Computed values

crystal & system & method & remark & mean surface-adsorbate C-Cu bond length [Å] & mean surface-adsorbate N-Cu bond length [Å] & mean fragment charge (Bader) for the largest adsorbed piece of a molecule [e] & change in the cell's dipole moment from the uninhibited surface (positive if its positive end points outward) [e Å] \\
\hline
bare Cu(111) & full inhibitor layer of bis(dimethylamino)dimethylsilane (bound by SiMe2(NMe2)2 → SiC6H17N2* + ½ H2), 1.48 nm² cell, 2.0 molecules per nm² & r²SCAN+rVV10 & the full layer is unfavourable at 200 °C and 100 Pa; this layer may not form & 2.16 & 2.19 & -0.29 & 1.64 \\